amorphous Al₂O₃ film surface with an areal OH density of 7.2/nm², reaction [C2H3O2]* + MoCp2H2 → H* + [C2H3O2]MoH(C5H5)2* (MoCp2H2 = bis(cyclopentadienyl)dihydridomolybdenum) at a full inhibitor layer of acetic acid (bound by AcOH + OH* → C2H3O2* + H2O; 5.4 per nm²), less one molecule per cell,, 1.11 nm² cell by HSE06-D3(BJ)//r²SCAN+rVV10 (remark: not checked against measurements; from a constrained structure, not a true saddle; one patch of a glass that a learned potential made; the reference layer relaxed to a lower form; the slab has a lower form) => transition-state energy (relative to the separated reactants) 1.30 eV, activation barrier (from the adsorbed state) 2.15 eV
wurtzite GaN by GGA-PBEsol => distance from N to Ga (the 4 nearest Ga) 1.95 Å, stretching force constant between N and Ga (the 4 nearest Ga) 7.9 eV/Å²
BMe3 adsorbed on α-cristobalite SiO2(101) with 4.9 single silanols per nm², coverage 0.61 per nm², intact by r²SCAN+rVV10 (remark: this method missed its lab check) => adsorption energy (negative if bound) -0.42 eV
InGaZnO₄ (amorphous), O atom (bonded to 1 In, 1 Ga and 1 Zn; to 1 In, 2 Ga and 1 Zn without the defect; 3.63 Å from the defect) at interstitial H (charge +1; as a hydroxyl; nearest metals Zn at 2.5 Å, Ga at 2.5 Å, In at 2.6 Å, Zn at 2.6 Å and In at 2.9 Å) by r²SCAN (remark: not checked against measurements; a learned potential made the glass; includes a lasting rearrangement of the glass; without the cell's charged background, about 0.2 eV higher per unit of positive charge; with the core hole its sign may differ) => initial-state O 1s binding-energy shift (relative to its element's mean in the defect-free film) -0.47 eV, initial-state O 1s binding-energy shift (relative to the same atom without the defect) -0.22 eV
a-InGaZnO (In:Ga:Zn = 1:3:2), O atom (bonded to 2 Ga and 1 Zn; 3.24 Å from the defect) at an O vacancy holding one H (charge +1; as H on metal; the missing O was bonded to 1 In, 1 Ga and 1 Zn; nearest metals Zn at 1.8 Å, In at 2.2 Å, Ga at 2.7 Å, Zn at 3.3 Å and Zn at 3.7 Å) by LAK on r²SCAN geometries (remark: such values missed their lab check; a learned potential made the glass) => quadrupole coupling C_Q of ¹⁷O 4.47 MHz
uncovered (110) face of tungsten, O atom (in CO; bonded to C) of reacted Mo(CO)6 (split into C5MoO5 (on W) and CO (on W)), coverage 0.88 per nm² by RPBE ΔSCF on r²SCAN+rVV10 geometries (remark: not checked against measurements; other products may be lower) => core-level O 1s binding-energy shift (relative to O bonded to C in gaseous hexacarbonylmolybdenum, after adding the adsorbate-free surface's work function) -3.93 eV
amorphous In-Ga-Zn oxide (In:Ga:Zn = 3:2:1), interstitial H (charge 0; as H on metal; nearest metals Zn at 1.7 Å, Zn at 2.3 Å, Ga at 2.9 Å, Ga at 3.2 Å and Ga at 3.3 Å) by LAK on r²SCAN geometries (remark: not checked against measurements; a learned potential made the glass; the structure isn't a minimum in HSE06; this form is never the stable one in HSE06) => standard deviation of the whole ESR pattern from In, Ga and H hyperfine splittings 15.1 mT, standard deviation of the whole ESR pattern from In, Ga and H hyperfine splittings (without the nucleus that adds most) 4.7 mT, participation ratio of the spin (as a share of a cell of about 170 atoms) 0.037
the reaction SiH2I2* → SiH2I* + I* on Si-terminated CoSi2(111) by rev-vdW-DF2 (remark: not checked against measurements) => reaction energy (each species adsorbed separately) -1.33 eV
hcp Ru (10-12)[1-210] symmetric tilt grain boundary containing N, one solute atom per 0.69 nm² by r²SCAN (remark: not checked against measurements) => free-surface segregation energy from an interstitial site in bulk Ru (negative if bound) (solute at its most stable site on either fracture surface) -2.76 eV
gaseous SnMeCl, name: chloro(methyl)tin by ωB97X-D3(BJ) => Sn-C distance 2.164 Å, Sn-Cl distance 2.369 Å, C-Sn-Cl angle 94 degrees
diamond cubic Si (No. 227), substitutional Tl impurity (Tl_Si), in its lowest form at each charge by r²SCAN => transition level above valence band (0/-1) 0.08 eV, pressure coefficient of the transition level's height above the valence band (0/-1) -3 meV/GPa, pressure coefficient of the transition level's depth below the conduction band (0/-1) -15 meV/GPa [measured: Si (Fd-3m): defect level above the valence band 255 meV (for Tl, acceptor, substitutional)]
reaction GaCl(OH₂)(g) → Ga(OH₂)(g) + Cl(g) by CCSD(T)//ωB97X-D3(BJ) (remark: not checked against measurements) => bond dissociation energy at 0 K 4.82 eV
gas-phase ion-pair formation e⁻ + SiMe3(O2CH) → SiMe3⁺ + O2CH⁻ + e⁻ by r²SCAN-D4//ωB97X-D3(BJ) (remark: not checked against measurements) => thermochemical threshold energy at 0 K 8.03 eV
gaseous SnFI2⁺, singlet, cation of: fluorodiiodotin by ωB97X-D3(BJ) => zero-point energy 0.093 eV
initially clean amorphous HfO₂ after adsorption of 5.0 HCl/nm², 1.20 nm² cell by r²SCAN+rVV10 (remark: a rebuilt layer, which a real surface needn't reach; one patch of a glass that a learned potential made) => mean Bader charge before the modification (surface Hf bonded to 1 Cl of the added atoms) 2.66 e, mean Bader charge after the modification (surface Hf bonded to 1 Cl of the added atoms) 2.69 e, mean length of the intact back bonds to O before the modification (surface Hf bonded to 1 Cl of the added atoms) 2.081 Å, mean length of the intact back bonds to O after the modification (surface Hf bonded to 1 Cl of the added atoms) 2.153 Å
CH₃O on Si-terminated t-WSi₂(112), 1.24 nm² cell by rev-vdW-DF2 (remark: not checked against measurements; the surface itself rearranges; may be far too high, as forms that rebuild the surface were set aside) => mean formation energy per adsorbate (11.3 per nm², against CH4(g), H2O(g) and H2(g)) 0.40 eV
indium zinc oxide (amorphous, 2 In per 1 Zn), In atom (bonded to 4 O and 1 H; to 5 O without the defect; 2.14 Å from the defect) at an O vacancy holding two H (charge +2; as one H on metal and a hydroxyl; the missing O was bonded to 4 In; nearest metals In at 2.1 Å, In at 2.2 Å, In at 2.7 Å, In at 3.1 Å and In at 3.5 Å) by r²SCAN (remark: such values missed their lab check, which had only other elements; a learned potential made the glass) => quadrupole coupling C_Q of ¹¹⁵In -171 MHz, field-gradient asymmetry η 0.23
neutral Sc atom interacting with a neutral In atom in vacuum, lowest electronic state found, relative to the separate atoms by scalar-relativistic r²SCAN (remark: not checked against measurements) => interaction energy (2.2 Å apart) 0.494 eV, interaction energy (2.4 Å apart) -0.686 eV, interaction energy (2.6 Å apart) -1.226 eV
the aqueous equilibrium [Sn(OH)4(H2O)2] ⇌ [Sn(OH)5(H2O)]⁻ + H⁺ by ωB97M-V/SMD//B3LYP-D4 with 12 explicit outer waters (remark: this method missed its lab check; the method's mean absolute error on like measurements is 1.6 log units) => pKa at 25 °C 6.1, standard Gibbs energy of reaction at 25 °C 35.0 kJ/mol
HfMo₂ (No. 194), r2SCAN structure by LAK + Boltzmann transport with a constant mean free path (remark: the same calculation in r2SCAN missed its lab check) => ordinary weak-field Hall coefficient at 295 K (negative if electron-like) (field along a) -2.51 ×10⁻¹⁰ m³/C, ordinary weak-field Hall coefficient at 295 K (negative if electron-like) (field along c) 5.67 ×10⁻¹⁰ m³/C, ordinary weak-field Hall coefficient at 295 K (negative if electron-like) (averaged over directions) 0.215 ×10⁻¹⁰ m³/C
bcc-Mo Σ11[1-10](332) STGB with Cl impurities, interstitial, 1.07 solute atoms per nm² by r²SCAN + Landauer transport (remark: this method missed its lab check on pure metals' clean boundaries; may not be converged) => specific resistance added to the clean boundary's -0.001 fΩ m², specific resistance 0.913 fΩ m², mean electron reflection probability 52.4 %, Landauer conductance per area 0.5733 ×10¹⁵ S/m²
PbZrO3 (Pbam), Er on Zr's site by r²SCAN (remark: this charge state isn't settled) => distance from the Er atom to its nearest neighbour, O (charge +1) 2.17 Å, displacement of the Er atom from the lattice site (charge +1) 0.03 Å, distance from the Er atom to its nearest neighbour, O (charge -1) 2.15 Å, displacement of the Er atom from the lattice site (charge -1) 0.04 Å
neutral P atom interacting with a neutral Nb atom in vacuum, lowest electronic state found, classical scattering by the repulsive part of the potential, P striking Nb at rest, by laboratory energy by scalar-relativistic r²SCAN (remark: not checked against measurements) => nuclear stopping cross section (at 133 eV) 192 eV Å², nuclear stopping cross section (at 400 eV) 348 eV Å², nuclear stopping cross section (at 1333 eV) 565 eV Å², nuclear stopping cross section (at 4000 eV) 812 eV Å²
dissociation of gaseous NbF₅(CO)⁻ into NbF₅⁻ and CO by ωB97M-V//ωB97X-D3(BJ) (remark: not checked against measurements) => dissociation energy at 0 K 0.45 eV
an extra P atom in amorphous TaN, relaxed from the largest voids, mean over sites by PBEsol on r²SCAN geometries (remark: not checked against measurements; a learned potential made the glass; the glass settled further at some sites) => solution energy (against bulk P) -0.12 eV
porous carbon-doped oxide (SiCOH) with a methyl-to-silicon ratio of 2:3 (Si₂₇C₁₈O₄₅H₅₄ supercell), reaction Si-O + HF → Si-F + H-O of one molecule with one Si-O bond, at one 1.62 Å bond picked as typical, with the attacked Si bonded to 3 O and 1 C, and the leaving O to 2 Si at an angle of 141° to the bond by r²SCAN+rVV10 (remark: the glass is a bond-switching model) => zero-point correction to the energy of the molecule beside the bond before it reacts (relative to the free gas and the empty glass) 0.07 eV, zero-point correction to the transition-state energy (relative to the free gas and the empty glass) 0.02 eV, zero-point correction to the reaction energy (from the free gas and the empty glass) 0.09 eV
supported Cu_3 cluster on a single layer of MoSe₂, lowest heaped or upright form by r²SCAN+rVV10 => shortest Cu-Cu distance within the cluster 2.29 Å, shortest distance to a surface Se atom 2.37 Å, net Bader charge on the cluster 0.45 e, net Hirshfeld spin moment on the cluster 0.2 μB, adhesion energy against the free cluster frozen in this shape (positive if bound) 2.56 eV
Pd₂B (No. 58) by GGA-PBEsol (remark: not checked against measurements) => product ρλ of resistivity and mean free path (constant mean free path, along a) 12.8 ×10⁻¹⁶ Ω m², product ρλ of resistivity and mean free path (constant mean free path, along b) 7.63 ×10⁻¹⁶ Ω m², product ρλ of resistivity and mean free path (constant mean free path, along c) 22.7 ×10⁻¹⁶ Ω m², product ρλ of resistivity and mean free path (constant mean free path, averaged over directions) 11.8 ×10⁻¹⁶ Ω m²
zinc-blende GaAs, substitutional Sn impurity at the As site (Sn_As), in its lowest form at each charge by r²SCAN => transition level above valence band (0/-1) 0.10 eV, pressure coefficient of the transition level's height above the valence band (0/-1) 0 meV/GPa, pressure coefficient of the transition level's depth below the conduction band (0/-1) 110 meV/GPa [measured: GaAs (F-43m): defect level above the valence band 171 meV (for Sn, acceptor, As site)]
2H-WS2 (P63/mmc) with As on 1% of the S sites (3.7×10²⁰ cm⁻³), bulk layered crystal, periodic array of neutral dopants, at the undoped r2SCAN+rVV10 lattice, no spin-orbit coupling by r²SCAN on r²SCAN+rVV10 geometries (remark: not checked against measurements) => number of free holes per dopant 1
indium zinc oxide (amorphous, 1 In per 3 Zn), O atom (bonded to 1 In and 2 Zn; 3.53 Å from the defect) at interstitial H (charge -1; as H on metal; nearest metals In at 2.0 Å, In at 2.1 Å, Zn at 2.4 Å, Zn at 2.6 Å and Zn at 2.7 Å) by r²SCAN (remark: not checked against measurements; a learned potential made the glass; usually not the lowest form at this charge; without the cell's charged background, about 0.2 eV higher per unit of positive charge; with the core hole its sign may differ) => initial-state O 1s binding-energy shift (relative to its element's mean in the defect-free film) -0.61 eV, initial-state O 1s binding-energy shift (relative to the same atom without the defect) -0.12 eV
otherwise H-passivated 4H-SiC(0001) surface with bilayer-high steps, reaction SiH2Cl* + H* → SiH2* + HCl(g) (elimination from an adsorbed fragment; the group's Cl leaves with the other site's H, and its Si atom bonds to that site) at an atom of a step's edge and a top atom bonded to it (C-SiH2Cl and Si-H), 2.62 nm² cell by ωB97M-V//r²SCAN+rVV10 with a CCSD(T) cluster correction (remark: not checked against measurements; the initial surface has a lower form) => reaction energy (to the separated products) 2.67 eV, reaction energy (to the adsorbed products, before desorption) 2.52 eV